Simulation summary

GeSb2Te4 in Pbam by r²SCAN and r²SCAN+rVV10 → electronic part of the relative permittivity (ε$_{el}$) 17.6, ionic part of the relative permittivity 8.16, refr. index 4.20, refractive index anisotropy (Δn) 0.591, sub-bandgap reflectance 0.379, electronic polarizability volume 47.3 Å³ per formula unit; vs expt.: GeSb2Te4 (rock salt, Fm-3m): refractive index 3.6 (film, at 650 nm)
Y$_3$CuGeSe$_7$ in P6$_3$ by r2SCAN → electronic part of the relative permittivity (ε$_{el}$) 8.39, ionic part of the relative permittivity 8.07, refr. index 2.90, refractive index anisotropy (Δn) 0.028, sub-bandgap reflectance 0.237, electronic polarizability volume 47.9 Å³ per formula unit
Hf$_2$N$_2$S in P$\bar{3}$m1 by HSE06 → electronic part of the relative permittivity (ε$_{el}$) 7.42, refr. index 2.72, refractive index anisotropy (Δn) 0.026, sub-bandgap reflectance 0.214, electronic polarizability volume 11.6 Å³ per formula unit
Sc$_2$IrO$_6$ in P4$_2$/mnm by HSE06 → electronic part of the relative permittivity (ε$_{el}$) 6.55, refr. index 2.56, refractive index anisotropy (Δn) 0.008, sub-bandgap reflectance 0.192, electronic polarizability volume 16.3 Å³ per formula unit
BaGeOF$_4$ in Pbcm by HSE06 → electronic part of the relative permittivity (ε$_{el}$) 2.48, refr. index 1.57, refractive index anisotropy (Δn) 0.030, sub-bandgap reflectance 0.050, electronic polarizability volume 7.45 Å³ per formula unit
Mg$_2$PdO$_4$ in Cmmm by HSE06 → electronic part of the relative permittivity (ε$_{el}$) 4.43, refr. index 2.10, refractive index anisotropy (Δn) 0.650, sub-bandgap reflectance 0.127, electronic polarizability volume 9.65 Å³ per formula unit
Ca$_2$ZrF$_8$ in I$\bar{4}$2m by r2SCAN (remark: has imaginary modes) → electronic part of the relative permittivity (ε$_{el}$) 2.28, ionic part of the relative permittivity 10.0, refr. index 1.51, refractive index anisotropy (Δn) 0.011, sub-bandgap reflectance 0.041, electronic polarizability volume 10.8 Å³ per formula unit
Ag2PtF8 in C2/m by r²SCAN and HSE06 → electronic part of the relative permittivity (ε$_{el}$) 3.42, ionic part of the relative permittivity 3.34, refr. index 1.85, refractive index anisotropy (Δn) 0.352, sub-bandgap reflectance 0.089, electronic polarizability volume 16.1 Å³ per formula unit